Calculated properties

nickeline (NiAs); DFT-PBEsol; theoretical band gap 0.00 eV [experiment: band gap 0 eV (niccolite, metallic, no gap)]
LaRh3Si2 in Imma; DFT-r2SCAN; formation energy per atom -1.12 eV per atom
Zr3O3N2 in Cmcm; DFT-HSE06; theoretical direct band gap 4.22 eV
BaIn₂Te₄ in Cccm, orthorhombic; the study of doping limits (r2SCAN+rVV10, against HSE06's band edges); upper limit of the Fermi level under n-type doping, measured down from the CBM -0.40 eV; p-type pinning energy relative to the VBM 0.32 eV
PrPd2Cu3 in Imm2, (001) surface; DFT-r2SCAN; γ_surf 1.42 J/m^2
InAlO₃ in P6₃/mmc, hexagonal; HSEsol; theoretical band gap 4.17 eV
ordered Cd₀.₇₅Zn₀.₂₅Te in I4̄2m, tetragonal, hydrogen interstitial (Hᵢ); r2SCAN, against HSE06's band edges; donor ionization energy 0.52 eV; ionisation energy of the defect's deepest level with respect to the closer band edge 0.52 eV; acceptor transition level relative to the valence band maximum 1.12 eV; ΔE_form(H_i, q = +1) at the VBM 1.01 eV
ScGa(BO3)2 in R-3; r2SCAN+rVV10; total magnetic moment per atom 0.00 Bohr magnetons per atom